Calculated properties

r2SCAN meta-GGA predicts that the (021) surface of Tm3Ru in Pnma has a surface formation energy of 1.2 J/m².
r2SCAN meta-GGA gives the (10$\bar{1}$7) surface plane of Hf1 Mg1 O3 in R$\bar{3}$ a surface formation energy of 1.1 J/m².
r2SCAN meta-GGA predicts that the (001) surface plane of Ba3 Ca1 H2 S3 in P4/mmm has a surface formation energy of 0.4 J/m².
r2SCAN+rVV10 predicts that the (100) surface plane of Ag1 Au2 In3 O6 in C2/m has a surface formation energy of 1.0 J/m².
r2SCAN meta-GGA predicts that the (101) surface plane of Co8 Li3 Si8 Ti3 V5 in Pmm2 (spin polarisation off) has a surface formation energy of 2.2 J/m².
r2SCAN+rVV10 gives the (001) surface plane of Al1 Be1 K1 Te3 in C2/c a surface formation energy of 0.3 J/m².
r2SCAN+rVV10 predicts that the (001) surface plane of Pd1 Pt1 Ru2 Te8 in P$\bar{1}$ has a surface formation energy of 0.7 J/m².
r2SCAN meta-GGA gives the (10$\bar{2}$) surface plane of Gd8 O19 Si4 in P2$_1$ a surface formation energy of 0.9 J/m².
r2SCAN meta-GGA gives the (100) surface plane of Fe1 Nb4 Os3 Sb4 in P$\bar{4}$3m (spin polarisation off) a surface formation energy of 2.4 J/m².
DFT (PBEsol) gives the (100) surface plane of Al1 Ge1 Ni4 Zn2 in P4/mmm (spin polarisation off) a surface formation energy of 1.5 J/m².
r2SCAN meta-GGA predicts that the (123) surface plane of F4 Li1 Lu1 in I4$_1$/a has a surface formation energy of 0.7 J/m².
r2SCAN meta-GGA predicts that the (11-20) surface of Sr3CdSn12O16 in P3 has a surface formation energy of 0.4 J/m².
r2SCAN meta-GGA predicts that the (310) surface of SrY2Ge4O12 in P4/nbm has a surface formation energy of 1.2 J/m².
r2SCAN+rVV10 gives the (001) surface plane of Ca4 Sb2 Te1 in I$\bar{4}$2d a surface formation energy of 0.8 J/m².
r2SCAN meta-GGA gives the (110) surface plane of Al1 Mo1 Ta1 W1 in Pmmm a surface formation energy of 2.8 J/m².
r2SCAN meta-GGA gives the (213) surface of Ag2PbMgS4 in I-4 (remark: may be polar) a surface formation energy of 0.4 J/m².
DFT (PBEsol) predicts that the (11$\bar{2}$1) surface plane of Ga3 La1 Pd2 in P6/mmm has a surface formation energy of 1.3 J/m².
r2SCAN meta-GGA gives the (100) surface plane of orthorhombic CaNbO$_3$ a surface formation energy of 1.4 J/m².
r2SCAN meta-GGA predicts that the (01$\bar{1}$1) surface plane of Hf1 Ho2 Os4 Re4 Sc1 in P3m1 has a surface formation energy of 2.7 J/m².
r2SCAN meta-GGA gives the (01$\bar{1}$1) surface plane of C2 Pb1 Si1 in P3m1 (remark: may be polar) a surface formation energy of 0.5 J/m².
r2SCAN+rVV10 gives the (01$\bar{1}$2) surface plane of Ag1 I1 in P$\bar{3}$m1 a surface formation energy of 0.2 J/m².
DFT (PBEsol) predicts that the (111) surface plane of B3 Ti1 V1 in Cmcm has a surface formation energy of 3.6 J/m².
r2SCAN meta-GGA predicts that the (10$\bar{1}$7) surface plane of Al2 Mg25 O28 in R$\bar{3}$m has a surface formation energy of 1.1 J/m².
r2SCAN+rVV10 gives the (110) surface of RbCuTe in P4/nmm a surface formation energy of 0.3 J/m².
r2SCAN meta-GGA predicts that the (212) surface plane of Al3 Fe1 in P4$_2$/mnm (spin polarisation off) (remark: may be polar) has a surface formation energy of 2.0 J/m².
r2SCAN meta-GGA gives the (21$\bar{3}$0) surface plane of Ca1 Ni2 Rh3 in P6/mmm (spin polarisation off) a surface formation energy of 2.0 J/m².
r2SCAN meta-GGA gives the (001) surface plane of Co1 Fe1 Ti1 in Imma a surface formation energy of 2.6 J/m².
r2SCAN meta-GGA gives the (100) surface plane of La1 Mo2 O8 Tl1 in I$\bar{4}$ a surface formation energy of 0.6 J/m².
r2SCAN meta-GGA predicts that the (20$\bar{2}$1) surface plane of Ag1 Er1 Mg1 in P$\bar{6}$2m has a surface formation energy of 1.1 J/m².
r2SCAN+rVV10 gives the (012) surface plane of C2 Te1 Y2 in Pnma a surface formation energy of 1.1 J/m².
r2SCAN meta-GGA gives the (100) surface plane of Ge1 O6 Si2 in C2/c a surface formation energy of 0.6 J/m².
r2SCAN meta-GGA gives the (201) surface of Sc2Ge2O7 in P41212 (remark: perhaps lowered by a distortion) a surface formation energy of 1.3 J/m².